First-principles data

WS3 (space group Pm-3m) by DFT-r2SCAN -> N(E) within ~0.2 eV of EF 0.609 states/eV per atom